crystal, case, method, remark, E_mix (reference: BiSb3Te6 and BiSb3Se6 sheets of the same type) [meV atom⁻¹]
BiSb3Te3Se3, 2D sheet, hybrid DFT (HSE06), doubtful: it includes the strain energy of another functional's geometry, 12.39